We ran HSE on Zr on Hf's site next to interstitial O in monoclinic HfO2 (P21/c) and found that its total magnetic moment in charge state +2 is 0 Bohr magnetons, its total magnetic moment in charge state 0 is 0 Bohr magnetons and its total magnetic moment in charge state -2 is 0 Bohr magnetons.